Simulation summary

| crystal | theory | minimum adatom–Ir distance in the ground-state adsorption geometry [angstrom] | Δz from the clean surface's topmost atom, at the most stable binding site [angstrom] | Bader charge at the most stable site [e] | magnitude of the adatom's Hirshfeld magnetic moment (spin only) at the lowest-energy site [μ_B] | energy in the hcp hollow less that in the fcc hollow [eV] |
|---|---|---|---|---|---|---|
| one W atom adsorbed on the Ir(111) slab with an applied equibiaxial tensile strain of 1.5% | r2SCAN+rVV10 | 2.34 | 1.66 | 0.88 | 0.00 | -0.214 |